First-principles data

Formula, Symmetry, System, Method, Remark, Result
AlCl3 adsorbed on Al/Sc-terminated Al3Sc(111) precovered with 2.5 (MeCp) per nm², -, in-plane cell area 2.03 nm², optB88-vdW//rev-vdW-DF2, "the same calculation in rev-vdW-DF2 missed its lab check on clean surfaces; the surface itself rearranges; the layer rearranges into a higher form than its reference, and a lower one may exist; an adsorbed state may be short-lived; it may split as it lands; may include a further rebuilding of the surface; the clean surface's cell may differ in width", adsorption energy penalty vs. the clean surface (positive = weaker binding) 0.41 eV
gaseous CrOCl4, -, name: tetrachlorooxochromium, binary-encounter-Bethe (BEB) theory on G0W0 levels//ωB97X-D3(BJ), not checked against measurements; spin-contaminated, electron-impact TICS at 100 eV 17.6 Å²; electron-impact TICS at 200 eV 14.1 Å²; electron-impact TICS at 500 eV 8.38 Å²; electron-impact TICS at 1000 eV 5.10 Å²
N-doped Pca2₁ Hf0.5Zr0.5O2 with N substituting on 3.12% of the anion sublattice and compensating O vacancies on 1.56% of O sites, -, "ε = 0% (biaxial), (111) film, Hf16Zr16O61N2 SQS supercell, uniform P reversal, spacer and polar layers trading places", HSE06 on r2SCAN+rVV10 geometries, -, calculated band gap Eg (at the transition state) 4.46 eV
the gas-phase dissociative electron attachment e⁻ + SnEt4 → SnEt3 + C2H5⁻, -, -, CCSD(T)//ωB97X-D3(BJ), not checked against measurements, 0 K thermochemical threshold energy 3.04 eV
unmodified GaN (10-10) surface, -, "ordered monolayer of the phosphonic acid C8H19O3P (R-PO(OH)2 → RPO3H* + H*, R = octyl, H* on a surface anion), grafting density 3.04 molecules/nm², 1 per simulation cell", rev-vdW-DF2, "this kind of calculation missed its lab check; protons moved, so the layer isn't quite the equation's product", "height of the monolayer's topmost atom above that of the uncoated surface, excluding hydrogen atoms 8.8 Å"
the reaction SiHCl3* → SiHCl2* + Cl* on Si-terminated tetragonal MoSi2(112) precovered with 5.6 I per nm², -, 1.24 nm² cell, rev-vdW-DF2, "the barrier may be too high, as the path starts above the reactants' lowest state; the surface itself rearranges; the layer rearranges into a higher form than its reference, and a lower one may exist; the search may have missed a lower arrangement of the layer", "d(Si–Cl) at the transition state for the bond being cleaved 2.45 Å; rigid-slab imaginary frequency at the first-order saddle point, given as a positive number 110 cm^-1; q_Bader(ads) at the TS -0.49 e; ΔZPE‡ (forward) -0.04 eV"
bare (100) facet of MgO, -, "reaction Mg* + 2 HCl(g) + N2H4(g) → Mg vacancy holding 2 H + MgCl2(N2H4)(g) at a top Mg atom (originally bonded to 5 O), surface area of 1.41 nm² per cell", RPBE//r2SCAN+rVV10, not checked against measurements, energy of the overall reaction per atom removed -0.26 eV
Al(CH3CH(CH2)CH3)Cl2 adsorbed on Al/Cu-terminated η2-CuAl(001) (axes b < c < a), -, -, RPBE//rev-vdW-DF2, the same calculation in rev-vdW-DF2 missed its lab check on binding energies, "harmonic ΔG_ads at 200 °C, 10 Pa 0.28 eV; harmonic ΔG_ads at 300 °C, 10 Pa 0.56 eV; harmonic ΔG_ads at 400 °C, 10 Pa 0.84 eV"
"MgZnO2 (Pmc21) with Al replacing 12.5% of the Zn atoms, i.e. 2.6×10²¹ Al atoms per cm³", -, "periodically doped ordered alloy, neutral impurities, r2SCAN cell parameters from before doping, excluding SOC", HSE06 on r2SCAN geometries, not checked against measurements, energy of the lowest VBM-derived level in the doped crystal relative to the undoped VBM -0.513 eV; spectral weight w of the lowest-lying state split from the VB edge 11 %; doping-induced shift of the second-lowest sublevel of the split valence band edge -0.061 eV; spectral weight of the second-lowest sublevel of the split valence band edge 72 %
cubic gallium antimonide, -, "substitutional Cr impurity at the Ga site (Cr_Ga), spin-polarized, total moment 3 μB at charge state 0 and 4 μB at charge state -1", HSE06, may be a broken-symmetry spin state, ε(0/-1) − Ev 0.24 eV; Ec − ε(0/-1) 0.53 eV
amorphous In-Ga-Zn-O (In:Ga:Zn = 3:1:1), -, "O atom (bonded to 3 In and 1 Zn; 3.81 Å from the defect) at interstitial H (charge -1; as a hydroxyl; nearest metals In at 2.4 Å, In at 2.7 Å, In at 2.7 Å, In at 3.0 Å and Ga at 3.2 Å)", LAK on r2SCAN geometries, "such values missed their lab check; a learned potential made the glass; the structure isn't a minimum in HSE06; it may ionize in a larger cell; metals trap two of the electrons, and in HSE06 such forms are almost never as stable as charge +1", NQCC C_Q for ¹⁷O 1.87 MHz
diffusion of the pair of substitutional S and a vacancy on Ru sites in bulk CsCl-type RuAl, -, -, PBEsol, "not checked against measurements; the defect's lowest form includes an antisite, and might come apart; a path might leave an antisite behind", Em 2.06 eV
IrSi, Pnma, W on Si's site, optB86b-vdW on r2SCAN geometries, not checked against measurements, "W impurity formation energy, referenced to bulk W and bulk Si 2.31 eV"
(111)B-oriented GaAs with a clean 2×2 surface, -, "reaction AsH2C(CH3)3(g) → AsHC(CH3)3* + H* (dissociative adsorption) at two atoms of one trimer (bare As and bare As), A = 1.66 nm² per surface cell", r2SCAN+rVV10, this method missed its lab check on barriers, "ΔE‡ (from the adsorbed state) 1.95 eV; apparent barrier referenced to separated reactants 1.53 eV; ΔE‡_rev 1.97 eV; Ea,overall (largest energy increase from any state to a later one) 1.95 eV"
amorphous InGaZnO4, -, "O atom (bonded to 3 Ga; 2.55 Å from the defect) at an O vacancy with one H 2.2 Å away (charge -1; as H on metal; the missing O was bonded to 1 In, 1 Ga and 1 Zn; the metals nearest to the vacant site are In at 1.6 Å, Ga at 1.7 Å, Zn at 2.5 Å, Zn at 2.7 Å and Ga at 3.7 Å)", LAK on r2SCAN geometries, "such values missed their lab check; a learned potential made the glass; metals trap two of the electrons, and in HSE06 such forms are almost never as stable as charge +1", NQCC C_Q for ¹⁷O 5.33 MHz
α-Al2O3, R-3c, "N on O's site next to interstitial Cu, charge 0, C1 symmetry, local vibrational mode: the only one", r2SCAN, "its lab check passed, but had no case like this; may lie within the host's longitudinal optical band", ν_harm 896 cm^-1